First-principles data

Q: What does r²SCAN give for MgTaN₂ (space group #141)?
A: The bulk modulus is 263 GPa.

Experimentally, CdAs2 (I4122) has a band gap of 1.0 eV (298 K).
Q: What does HSE06 give for CdAs₂ (space group #41)?
A: The computed band gap is 1.5 eV.

Q: What does r²SCAN give for a (110)-oriented MgPtGe surface (space group #62)?
A: The work function is 4.1 eV.

Q: What does Boltzmann equation in PBEsol give for BeGaBO₄ (space group #146) (temperature: 300)?
A: The mean lattice thermal conductivity at 300 K by the Boltzmann equation in PBEsol is 18.76 W/(m K), the lattice thermal conductivity in its worst direction at 300 K by the Boltzmann equation in PBEsol is 16.18 W/(m K), the ratio of the best direction's lattice thermal conductivity to the worst's at 300 K by the Boltzmann equation in PBEsol is 1.48, the mean width of the phonons, as a share of their frequency, at 300 K by the Boltzmann equation in PBEsol is 0.63 % and the share of the lattice thermal conductivity that is tunnelling between modes at 300 K by the Boltzmann equation in PBEsol is 2.17 %.

Task: estimate the r²SCAN result for BeAl2Si3O10 (space group P-1).
Answer: density 3.68 g/cm³ and cohesive energy 6.31 eV/atom

Q: What does HSE06 with independent particles, at long wavelengths give for Pb₄CuSe₄I (space group #156) (wavelength: 248)?
A: The long-wave refractive index by independent particles on HSE06's bands is 3.57 and the long-wave birefringence by independent particles on HSE06's bands is 0.048.

Q: What does r2SCAN+rVV10 give for Rb₂HgZn₂GeTe₆ (space group #15)?
A: The formation energy is -0.6 eV/atom.

Task: estimate the r²SCAN result for Ti₄AlSiN₂ (space group #38).
Answer: bulk modulus 175 GPa

Task: estimate the r2SCAN+rVV10 result for the (10-11) surface of SiS2F12 (space group R-3m) (remark: perhaps lowered by a distortion).
Answer: surface energy 0.1 J/m2

Task: estimate the r²SCAN result for a (021)-oriented ordered Hf₀.₅Ti₀.₅O₂ surface (space group #13).
Answer: surface energy 1.4 J/m2

Task: estimate the HSE06 result for AuScTe₂ (space group #164).
Answer: computed band gap 0.3 eV

Q: What does G₀W₀@r2SCAN give for TlIn₃F₆ (space group #123)?
A: The narrowing of the bands at the Fermi level by G0W0 from r2SCAN is -7 %, the occupied bandwidth by G0W0 from r2SCAN is 1.20 eV and the quasiparticle weight Z at the Fermi level by G0W0 from r2SCAN is 0.62.